- Sc4TeSe2 (Cmcm): r2SCAN meta-GGA states at the Fermi level 0.52 per eV per atom
- BaPtAu3 intermetallic (P63/mmc): r2SCAN meta-GGA unscreened plasma energy of free electrons 3.53 eV, least unscreened plasma energy over polarisations 2.87 eV, lowest plasmon 10.81 eV, sunlight absorbed by an opaque piece 52 %, daylight through a 10 nm film 30 %, width of hyperbolic range 0.00 eV
- barium chromium oxide Ba2CrO4 (P21/m): r2SCAN+U mean electron mass 4.30 electron masses
- YMgAlGe2 (P3m1): r2SCAN meta-GGA nearest neighbours (Mg–Ge) 2.59 Å, nearest neighbours (Al–Ge) 2.62 Å, nearest neighbours (Y–Ge) 2.97 Å
- YCu2Br6 (C2/c): r2SCAN+U+rVV10 nearest neighbours (Cu–Br) 2.36 Å, nearest neighbours (Y–Br) 2.77 Å
- Sr2LaIr (Amm2): r2SCAN+rVV10 bulk modulus 32 GPa
- hafnium niobium nitride Hf4NbN5 (I4/m): r2SCAN meta-GGA absorption of a small sphere in water (400 to 700 nm) 32 μm²/μm³, absorption of a small sphere in water (700 to 1350 nm) 1.7 μm²/μm³
- Hf4CoGa intermetallic (P4/mcc): r2SCAN meta-GGA electrons per atom (filled shells, Ga 4p) 2.5, band centre from the Fermi level (filled shells, Ga 4p) -2.49 eV
- ScZr2Ni9 intermetallic (R-3m): r2SCAN meta-GGA site moments (Sc) -0.03 μB, site moments (Zr) -0.04 μB
- barium strontium chromium oxide Ba2SrCr2O8 (P1): r2SCAN+U magnetisation 0.12 T
- TlPO4·H2O (P-1): r2SCAN meta-GGA energy above hull 0.0 meV/atom, cohesive energy 4.23 eV/atom, density 5.43 g/cm³, formation energy with spin-orbit coupling -1.514 eV/atom
- C14H18N4O4S2 (P-1): r2SCAN+rVV10 electron mass (at 5° from a) 2.8 m_e, electron mass (at 9° from the normal to the ac plane) 16 m_e